{"formula": "tetragonal niobium trialuminide", "sg": "No. 139", "case": "TiAl3-type (D022) structure, pulled in tension along [001] under a constant hydrostatic pressure of 8 GPa, other stresses allowed to relax, with stress and strain zeroed at the pressurized state", "xc": "DFT (r2SCAN)", "true tensile stress (at 15% tensile strain) [GPa]": 34.4, "true tensile stress (at 17.5% tensile strain) [GPa]": 37.2}
{"formula": "titanium nitride", "sg": "No. 225", "case": "ordered alloy formed by replacing 1 out of every 8 Ti atoms with Cr, neutral Ti7CrN8 cell of symmetry Fm-3m, in tension along [100], other stresses relaxed", "xc": "DFT (PBEsol)", "true tensile stress (at 12.5% tensile strain) [GPa]": 29.5, "true tensile stress (at 15% tensile strain) [GPa]": 29.9, "true tensile stress (at 17.5% tensile strain) [GPa]": 30.3, "true tensile stress (at 20% tensile strain) [GPa]": 30.2, "true tensile stress (at 22.5% tensile strain) [GPa]": 29.7}